DFT results

r2SCAN run on Sc₇Pt₂Se₂ in Imm2 finished: net magnetic moment μ = 0.1 Bohr magnetons per atom